Task: estimate the transition-state theory on ωB97M(2)//PBE0-D3(BJ) result for the gas-phase reaction Zn(OtBu)2 → Zn(OH)(OtBu) + Me2C=CH2 (remark: not checked against measurements).
Answer: log10 of the high-pressure rate constant in s⁻¹ (200 °C) -13.6, log10 of the high-pressure rate constant in s⁻¹ (300 °C) -8.7 and log10 of the high-pressure rate constant in s⁻¹ (400 °C) -5.2

Task: estimate the transition-state theory on ωB97M(2)//PBE0-D3(BJ) result for the gas-phase reaction Si(OEt)4 → SiH(OEt)3 + MeCHO (remark: not checked against measurements).
Answer: log10 of the high-pressure rate constant in s⁻¹ (200 °C) -20.6, log10 of the high-pressure rate constant in s⁻¹ (300 °C) -14.6 and log10 of the high-pressure rate constant in s⁻¹ (400 °C) -10.4

Task: estimate the transition-state theory on PBE0-D3(BJ) result for the gas-phase reaction AlH2Et → AlH + C2H6 (remark: not checked against measurements).
Answer: log10 of the high-pressure rate constant in s⁻¹ (200 °C) -12.8, log10 of the high-pressure rate constant in s⁻¹ (300 °C) -8.4 and log10 of the high-pressure rate constant in s⁻¹ (400 °C) -5.2

Task: estimate the transition-state theory on ωB97M-V//PBE0-D3(BJ) result for the gas-phase reaction Ta(nBu)Cl4 → TaHCl4 + C4H8 (C4H8: 1-butene) (remark: not checked against measurements; the saddle lies below the separated products).
Answer: log10 of the high-pressure rate constant in s⁻¹ (200 °C) 3.3, log10 of the high-pressure rate constant in s⁻¹ (300 °C) 5.0 and log10 of the high-pressure rate constant in s⁻¹ (400 °C) 6.2

Q: What does transition-state theory on ωB97M-V//PBE0-D3(BJ) give for the gas-phase reaction SbH2Et → SbH + C2H6 (remark: not checked against measurements; the products need a change of spin)?
A: The log10 of the high-pressure rate constant in s⁻¹ (200 °C) is -6.5, the log10 of the high-pressure rate constant in s⁻¹ (300 °C) is -3.0 and the log10 of the high-pressure rate constant in s⁻¹ (400 °C) is -0.5.

Task: estimate the transition-state theory on CCSD(T)//PBE0-D3(BJ) result for the gas-phase reaction GeCl3(NHiPr) → GeHCl3 + HN=CMe2 (remark: not checked against measurements).
Answer: log10 of the high-pressure rate constant in s⁻¹ (200 °C) -17.6, log10 of the high-pressure rate constant in s⁻¹ (300 °C) -12.3 and log10 of the high-pressure rate constant in s⁻¹ (400 °C) -8.5

Q: What does transition-state theory on r2SCAN-D4//PBE0-D3(BJ) give for the gas-phase reaction Ga(NEt2)3 → GaH(NEt2)2 + EtN=CHMe (remark: not checked against measurements)?
A: The log10 of the high-pressure rate constant in s⁻¹ (200 °C) is -3.8, the log10 of the high-pressure rate constant in s⁻¹ (300 °C) is -0.8 and the log10 of the high-pressure rate constant in s⁻¹ (400 °C) is 1.3.

Q: What does transition-state theory on r2SCAN-D4//PBE0-D3(BJ) give for the gas-phase reaction SiH3(NEtMe) → SiH4 + MeN=CHMe (remark: not checked against measurements)?
A: The log10 of the high-pressure rate constant in s⁻¹ (200 °C) is -17.7, the log10 of the high-pressure rate constant in s⁻¹ (300 °C) is -12.3 and the log10 of the high-pressure rate constant in s⁻¹ (400 °C) is -8.4.